Calculated properties

Formula, Symmetry, System, Functional, Result
RbKC2O2, Cmcm, uniaxial strain ε = +1.5% along [010], CHGNet 0.3.0 (machine-learned potential), "energy relative to the unstrained cell 0.730 meV/atom; uniaxial stress, positive in tension 0.847 GPa"
Al3MoC4, R-3m, on the lattice of Ti3MoC4, PET-MAD-S 1.6 (machine-learned potential), shear modulus (Hill average) 43.75 GPa; Young's modulus (Hill average) 120.7 GPa; elastic constant C11 221.4 GPa; elastic constant C12 113.5 GPa; elastic constant C13 154.2 GPa; elastic constant C33 227.9 GPa
Ag4CuIn3, P3m1, -, PET-OMat-S (machine-learned potential), elastic constant C44 24.50 GPa; Poisson's ratio (Hill average) 0.390
C10H15N3O8, P1, under 4 GPa pressure, HSE06+D3, calculated smallest direct gap 5.635 eV